First-principles data

According to OFR2, Y4Te3S4 (C2/m) (remark: doubtful) has a hole mass (harmonic mean over directions) of 0.601 m_e.
According to r²SCAN, PdFe3C (Pm-3m) has a density of 8.210 g/cm³, a mean distance to the nearest neighbour of 2.094 Å, a lattice constant a of 3.867 Å and a mean distance from the C site to its 6 nearest neighbours of 1.934 Å.
According to BEEF-vdW, VAsO5 (P4/nmm) has a lowest optical phonon at the zone centre (negative if imaginary) of -58.50 cm⁻¹.
At the HSE level, Cu2In (P4/nmm) shows a density of states within about 0.2 eV of the Fermi level of 0.284 states/eV per atom.